Ru (0001), bare, reaction RuO4 → RuO3* + O* at a full inhibitor layer of (dimethylamino)dimethyl(octyl)silane (bound by SiMe2(nOct)(NMe2) → SiC12H28N* + ½ H2; 1.9 per nm²), less one molecule per cell,, 1.57 nm² cell
functional: optB88-vdW//r2SCAN+rVV10
remark: not checked against measurements; the reference layer relaxed to a lower form
E_TS relative to the separated reactants: -4.36 eV
inhibitor-induced shift in transition-state energy (inhibited minus uninhibited surface, each at its best site): 0.20 eV

Cu (110), bare, reaction C4H9S* → C4H8 + SH* at a full inhibitor layer of butanethiol (bound by BuSH → C4H9S* + ½ H2; 5.6 per nm²), 1.08 nm² cell
functional: optB88-vdW//r2SCAN+rVV10
remark: r2SCAN+rVV10 missed its lab check on layers' densities and losses; other bonds change too
kinetic barrier: 1.68 eV

a-SiO2 with an OH site density of 4.1 sites/nm², reaction O-[C3H9Si]* + Cu(hfac)2 → O-Cu(hfac)* + [C3H9Si]hfac (Cu(hfac)2 = bis(hexafluoroacetylacetonato)copper) at a full inhibitor layer of (dimethylamino)trimethylsilane (bound by SiMe3(NMe2) + H* → SiC3H9* + C2H7N; 2.8 per nm²), 1.45 nm² cell
functional: optB88-vdW//r2SCAN+rVV10
remark: not checked against measurements; one patch of a glass that a learned potential made; the slab has a lower form
E_TS relative to the separated reactants: 1.38 eV
adsorbed-product state energy with respect to the isolated reactants: 0.58 eV
net reaction energy with reactants and products at infinite separation: 0.93 eV

bare TiN(100) surface, reaction Ru(tmm)(CO)3 → Ru(tmm)(CO)2* + CO* (Ru(tmm)(CO)3 = tricarbonyl(trimethylenemethane)ruthenium) at a full inhibitor layer of octylphosphonic acid (bound by OctPO3H2 → PC8H18O3* + ½ H2; 5.0 per nm²), 1.78 nm² cell
functional: optB88-vdW//r2SCAN+rVV10
remark: not checked against measurements; from a constrained structure, not a true saddle
E_TS relative to the separated reactants: 4.94 eV
activation barrier relative to the adsorbed state: 5.48 eV
inhibitor-induced shift in transition-state energy (inhibited minus uninhibited surface, each at its best site): 5.52 eV

a-InGaZnO4 with an OH site density of 6.9 sites/nm², reaction Mo(PhEt)2 → MoC8H10(H)* + C8H10* (addition of the surface's O-H to its PhEt ligand and its Mo, with what it took from the surface in brackets, in which further bonds part too; Mo(PhEt)2 = bis(ethylbenzene)molybdenum), 1.16 nm² cell
functional: optB88-vdW//r2SCAN+rVV10
remark: not checked against measurements; one patch of a glass that a learned potential made; the slab has a lower form
reaction energy from the separated reactants to the adsorbed products, with the surface annealed: -0.80 eV

W (110), bare, reaction MoO2(acac)2 → C10H13MoO6* + H* (by C-H scission; MoO2(acac)2 = bis(acetylacetonato)dioxomolybdenum) at a full inhibitor layer of (dimethylamino)trimethylsilane (bound by SiMe3(NMe2) → SiC5H14N* + ½ H2; 2.0 per nm²), 1.48 nm² cell, gas at 10 Pa
functional: transition-state theory on optB88-vdW//r2SCAN+rVV10
remark: not checked against measurements; with estimated vibrations
log10 of the first-order rate constant for reaction of the adsorbed species, in s⁻¹, at 250 °C: -12.2

a-HfO2 with an OH site density of 6.7 sites/nm², reaction O-H* + HfCpCl3 → O-Hf(C5H5)Cl2* + HCl (HfCpCl3 = trichloro(cyclopentadienyl)hafnium) at a full inhibitor layer of (dimethylamino)trimethylsilane (bound by SiMe3(NMe2) + H* → SiC3H9* + C2H7N; 2.5 per nm²), 1.19 nm² cell, gas at 10 Pa
functional: transition-state theory on HSE06-D3(BJ)//r2SCAN+rVV10
remark: not checked against measurements; from a constrained structure, not a true saddle; one patch of a glass that a learned potential made; with estimated vibrations
Arrhenius activation energy for reaction from the adsorbed state (250 °C): 1.54 eV
log10 γ (γ = reaction probability per collision) at 250 °C: -13.6

a-Al2O3 with an OH site density of 7.2 sites/nm², reaction O-H* + MoCl5 → O-MoCl4* + HCl at a full inhibitor layer of benzoic acid (bound by PhCOOH + OH* → C7H5O2* + H2O; 4.5 per nm²), 1.11 nm² cell, gas at 10 Pa
functional: transition-state theory on rev-vdW-DF2//r2SCAN+rVV10
remark: not checked against measurements; from a constrained structure, not a true saddle; one patch of a glass that a learned potential made; the final products' energy is unknown; the slab has a lower form; with estimated vibrations
log10 of the net rate per site in s⁻¹ at 250 °C, ignoring competing reactions: -45.0
log10 of the net rate per site in s⁻¹ at 400 °C, ignoring competing reactions: -35.5
log10 of the net rate per site in s⁻¹ at 550 °C, ignoring competing reactions: -29.4

β-Si3N4(0001) with 6.0 Cl and 6.0 NH per nm², reaction Ru(dmbd)(CO)3 → Ru(dmbd)(CO)2* + CO (Ru(dmbd)(CO)3 = tricarbonyl(2,3-dimethylbutadiene)ruthenium), 1.50 nm² cell, gas at 10 Pa
functional: transition-state theory on optB88-vdW//r2SCAN+rVV10
remark: r2SCAN+rVV10 missed its lab check on sticking probabilities
Arrhenius activation energy for reaction from the adsorbed state (250 °C): 1.54 eV
log10 of the first-order rate constant for reaction of the adsorbed species, in s⁻¹, at 250 °C: -1.2
decadic logarithm of the reverse reaction rate constant, k in s⁻¹, at 250 °C: 11.0
log10 γ (γ = reaction probability per collision) at 250 °C: -14.2

(3 OH + 1 H2O) per 4 top Ga atoms on GaN(0001), reaction O-H* + MoO2Cl2 → O-MoO2Cl* + HCl, 1.05 nm² cell
functional: ωB97M-V//r2SCAN+rVV10
remark: not checked against measurements; other bonds change too; the polar slab has an unscreened field; the slab has a lower form
adsorbed-product state energy with respect to the isolated reactants: -0.58 eV
net reaction energy with reactants and products at infinite separation: -0.19 eV
energy of desorption of the volatile product: 0.38 eV